Calculations on an N atom (bonded to 2 C, and to Zn of the surface) of intact adsorbed pyridine on fluorinated wurtzite ZnO(10-10), with 11.9 F per nm² (coverage 0.75 per nm²) with r2SCAN on r2SCAN+rVV10 geometries (remark: the surface is metastable, as it has a lower form; a bond of the surface opens) yield an atoms-in-molecules (AIM) charge on N in the ground state of -1.33 e, a N Bader charge (core-hole state, incl. hole charge) of -1.21 e and a number of electrons gained by the adsorbate on core-hole formation from Bader analysis, which overestimates the charge transfer of 0.17. With rev-vdW-DF2, we obtain for the band of the Si-N stretch of NH bonded to Hf and Si (one mode per cell) at the reacting site after the step N-H* + Hf(NMe2)4 → N-Hf(NMe2)3* + HNMe2 on β-Si3N4(10-10) surface terminated with 4.5 NH2 and 4.5 NH per nm² (1.3 nm² supercell) (remark: such values missed their lab check in r2SCAN+rVV10; the product may have lower forms) a harmonic frequency of 876 cm^-1. With rev-vdW-DF2, we obtain for an ordered monolayer of the carboxylic acid C12H25NO2 (R-COOH → RCOO* + H*, R = 11-aminoundecyl, H* on a surface anion) on bare Cu2O(111) (remark: this kind of calculation missed its lab check; a non-stoichiometric surface may be more stable; at one density or more, not every molecule is bonded to the surface; at one density or more, protons moved, so the layer isn't quite the equation's product; at one density or more, includes a rearrangement of the surface) a molecular surface concentration (3.23 or 4.84, whichever has the lower energy per molecule) of 3.23 molecules/nm². With DFT-r2SCAN, we obtain for the tin–vacancy complex (Sn_{In}–Vac_{P}) in InP (charge state 0) (remark: such values missed their lab check, which had only other elements; one k-point can split like atoms by about 0.3 eV) an initial-state chemical shift of the In 3d binding energy with respect to the defect-free host, averaged over 2 atoms located 2.8 Å from the center of the defect of 0.26 eV, an initial-state ΔBE(P 2p) vs. defect-free crystal (single atom at r = 3.2 Å from defect center) of 0.04 eV, an initial-state chemical shift of the P 2p binding energy with respect to the defect-free host, averaged over 2 atoms located 3.3 Å from the center of the defect of -0.01 eV, an initial-state ΔBE(In 3d) vs. defect-free crystal (single atom at r = 3.3 Å from defect center) of 0.73 eV, an initial-state chemical shift of the P 2p binding energy with respect to the defect-free host, averaged over 2 atoms located 4.0 Å from the center of the defect of 0.11 eV and an initial-state P 2p core-level binding energy shift relative to the pristine crystal, averaged over 2 atoms at 4.3 Å from the defect center (lower value of 2 inequivalent site types at that distance) of -0.08 eV. With r2SCAN+rVV10, we obtain for the reaction O-H* + O-Ti(OH)3* → (O)2Ti(OH)2* + H2O (condensation; following O-H* + TiCl4 → O-TiCl3* + HCl and then O-TiCl3* + H2O → O-TiCl2(OH)* + HCl and then O-TiCl2(OH)* + H2O → O-TiCl(OH)2* + HCl and then O-TiCl(OH)2* + H2O → O-Ti(OH)3* + HCl; the grafted Ti is bonded to one O and two OH of the surface) on hydroxylated α-Al2O3(0001) surface bearing 15.3 bridging OH per nm² (1.37 nm² surface cell) (remark: not checked against measurements) an activation energy of 0.57 eV, an E(TS) − E(adsorbed products) of 0.38 eV and an effective barrier with desorption included (largest climb from any state to a later one along the reaction path) of 1.07 eV. With DFT-r2SCAN, we obtain for an O atom (bonded to 1 In and 2 Ga; 3.98 Å from the defect) at an O vacancy with two H 3.5 and 4.1 Å away (charge 0; as two H on metals; the missing O was bonded to 1 In and 2 Ga; the metals nearest to the vacant site are Ga at 2.0 Å, In at 2.0 Å, Ga at 2.3 Å, In at 3.0 Å and In at 3.5 Å) in amorphous In-Ga oxide (In:Ga = 1:2) (remark: such values missed their lab check; a learned potential made the glass) an electric quadrupole coupling constant C_Q of the O-17 nucleus of 3.76 MHz and an EFG asymmetry parameter η of 0.35. With rev-vdW-DF2, we obtain for a 3-atom Mg cluster on the bare m-HfO2(-111) surface (no reaction with the surface) (remark: the same calculation in r2SCAN+rVV10 missed its lab check) a relative energy of the upright or heaped isomer with respect to the flat-lying isomer of 0.51 eV. With r2SCAN+rVV10//rev-vdW-DF2, we obtain for BH3* → BH2* + H* on Ir(211) precovered with 3.7 B/nm² (1.09 nm² surface supercell) (remark: the same calculation in rev-vdW-DF2 missed its lab check on clean surfaces' barriers; no saddle was found on the path; the top lies below the separated reactants or products) a peak energy of the proposed reaction pathway with respect to the gaseous reactant of -3.27 eV.